Simulation summary

- AgCa2GaRh in Imm2, no. 44: HSE volume per atom 22.5 Å³ per atom
- Ag2MgSiTe4 in I-4, no. 82: r²SCAN+rVV10 E_form -0.31 eV/atom
- GeNiRh2 in P4/mmm, no. 123: HSE calculated energy band gap 0.00 eV
- Sr2CaO3 in P-3m1, +1% biaxial strain in the (0001) plane: rigid-ion Morse (force field) lowest q = 0 optical phonon frequency ν_opt (minus sign if imaginary) 109.3 1/cm
- W5MoN6 in P-6m2: GGA-PBEsol lowest q = 0 optical phonon frequency ν_opt (minus sign if imaginary) 45.39 1/cm
- AgCo2Zr2 in C2/m, no. 12: r²SCAN (remark: doubtful: two programs disagree under PBEsol) maximum local spin moment 0.929 μ_B
- AsBiSTe2 in P2/m, no. 10: PET-MAD-S 1.6+D3(BJ) (machine-learned potential) (remark: without LO-TO splitting) maximum zone-center phonon frequency (no LO-TO splitting) 249 1/cm
- low-pressure magnesium boron nitride: r²SCAN lowest q = 0 optical phonon frequency ν_opt (minus sign if imaginary) 52.60 1/cm, mean clamped-ion dielectric constant 3.836, long-wavelength refractive index n∞ averaged over polarisation directions 1.958
- Cs2F3O3RbW in R3, no. 146: r²SCAN (remark: doubtful: the cells may differ in a second way, such as a distortion that only some of them made, so their differences needn't come from the stated change) mean clamped-ion dielectric constant 2.566
- Zr4C2AsSe in P-6m2: GGA-PBEsol second-order elastic constant C33 308.9 GPa, second-order elastic constant C44 146.1 GPa, Poisson's ratio νH in the Hill approximation 0.235, longitudinal sound speed in the polycrystalline material 6.690 km s⁻¹, polycrystalline shear wave velocity 3.937 km s⁻¹, θD from the mean sound velocity 515.6 K
- chalcopyrite ZnSnN2 in I-42d, +1% biaxial strain in the (001) plane: GGA-PBEsol lowest q = 0 optical phonon frequency ν_opt (minus sign if imaginary) 138.5 1/cm
- CdPb3Rh2 in Fmmm, no. 69: HSE lowest q = 0 optical phonon frequency ν_opt (minus sign if imaginary) -49.07 1/cm
- Li2O4Rb2Th in C2/m, no. 12, +2.25% equibiaxial strain in (010): r²SCAN lattice constant a 13.07 angstrom, length of lattice vector b 3.603 angstrom, lattice constant c 6.888 angstrom, mass density 5.291 g/cm³, average nearest-neighbour interatomic distance 2.259 angstrom, minimum first-shell distance around O 1.978 angstrom
- AlHg2 in Cmmm, no. 65: r²SCAN (remark: without LO-TO splitting) maximum zone-center phonon frequency (no LO-TO splitting) 164 1/cm
- Ga4Hf4Mo3V in I-42m, no. 121: r²SCAN DOS near EF (about ±0.4 eV) 0.542 states/eV per atom, energy relative to the composition-weighted average of HfVGa and HfMoGa in their P4/nmm forms -17.08 meV/atom
- CdNaS2Tl in C2/m, no. 12: r²SCAN lowest q = 0 optical phonon frequency ν_opt (minus sign if imaginary) 31.60 1/cm, mean clamped-ion dielectric constant 5.650, long-wavelength refractive index n∞ averaged over polarisation directions 2.377
- monoclinic Ba2BiO6Ta: GGA-PBEsol θD from the mean sound velocity 317.3 K
- AgAl7 in P2/m: SG4 calculated energy band gap 0.00 eV
- Al4In3P7 in R3m, no. 160, uniaxially strained by +3.6% along [1-100]: PET-OMAD-S (machine-learned potential) strain energy Es 8.847 meV/atom, uniaxial stress σ (positive in tension) 3.524 GPa
- GeLiPdY in F-43m, no. 216: GGA-PBEsol (remark: doubtful) mean clamped-ion dielectric constant 21.39, long-wavelength refractive index n∞ averaged over polarisation directions 4.625
- TiIrFeGe in I-4m2: GGA-PBEsol E_form -0.55 eV/atom
- Ba2O4Pd in Cmmm, no. 65: r²SCAN+D3(BJ) (remark: without LO-TO splitting) maximum zone-center phonon frequency (no LO-TO splitting) 494 1/cm
- AgGaO4Zn2 in I-42m, no. 121: LDA (VWN) DOS near EF (about ±0.2 eV) 0.188 states/eV per atom
- Al2InLuO6 in P-3m1, no. 164: HISS volume per atom 10.9 Å³ per atom